MnRh, thin film exposing the (110) face, roughly 8 angstroms thick by DFT (PBEsol) -> length of lattice vector a 2.988 Å, b 4.225 Å, average nearest-neighbor distance 2.526 Å, distance between the outermost atomic planes 6.459 Å
rutile CrO2 (P42/mnm), Al replacing Cr, 1 in every 8 substituted by r2SCAN meta-GGA -> length of lattice vector a 4.408 Å, c-axis lattice parameter 2.902 Å, mean distance between the dopant and its 6 nearest neighbours 1.889 Å, change in cell volume per atom -1.042 %